DFT results

WC predicts that WCrPN (P3m1) (remark: doubtful) has a calculated band gap of 0.00 eV.

PBEsol gives Ti2NbTa2C5 (Cm) a DOS near E_F (about ±0.4 eV) of 0.310 states/eV per atom.

MACE-MPA-0 (machine-learned potential) gives the (110) RuCoGa2 surface (P4/mmm) (8.2 Å film) a surface energy per unit area of 1.52 J/m2.

LDA predicts that the (001) InI surface (Cmcm) (9.3 Å film) has an E_vac − E_VBM of 5.54 eV.

RPBE predicts that InGa2AlO6 (R3) has a calculated widest band gap in the vicinity of the Fermi level of 2.777 eV and a calculated HOMO-LUMO gap of 2.777 eV.

RPBE gives ZrSnTe (P4/nmm) a DOS near E_F (about ±0.4 eV) of 0.273 states/eV per atom.

revPBE+D3(BJ) gives a neutral Al interstitial (Al(i)) in wurtzite AlN (P6_3mc) (48-atom cell) a net spin magnetisation per cell of 0.998 μB and a highest spin magnetic moment among all atomic sites of 0.160 μB.

PBEsol predicts that the (010) LiC surface (Immm) (9.6 Å film) has an EA of 3.35 eV.